DFT results

HfLiRbSe₃ (Cmcm, No. 63) by HSE06 hybrid DFT => calculated minimum vertical gap between the valence and conduction bands 1.96 eV, calculated band-gap energy (incl. SOC) 1.76 eV, calculated lowest direct bandgap including spin-orbit interaction 1.85 eV
Ca₂Rh₄Sb₃Sn (P4̄m2, No. 115) by r2SCAN meta-GGA => Rh 4d orbital occupancy per atom 8.6, occupied Rh 4d band center relative to the Fermi level -2.67 eV, Sn 5s orbital occupancy per atom 1.4, occupied Sn 5s band center relative to the Fermi level -7.97 eV, Sn 5p orbital occupancy per atom 2.8, occupied Sn 5p band center relative to the Fermi level -3.48 eV
perovskite EuFeO₃ by HSE06 hybrid DFT => largest magnitude of the magnetisation integrated over one Eu-centred atomic sphere 5.90 μ_B, largest magnitude of the magnetisation integrated over one Fe-centred atomic sphere 3.98 μ_B
Zr2NiGa8 (P4/mmm) by r2SCAN meta-GGA => interband ε_2 at 0.5 eV 131, interband ε_2 at 0.75 eV 64, interband ε_2 at 1 eV 37, interband ε_2 at 1.25 eV 32, interband ε_2 at 1.5 eV 27, interband ε_2 at 2 eV 20